With rev-vdW-DF2, we obtain for the (001) facet of AlLiSi in P4/nmm (6.6 Å thick film) a workfunction of 3.47 eV.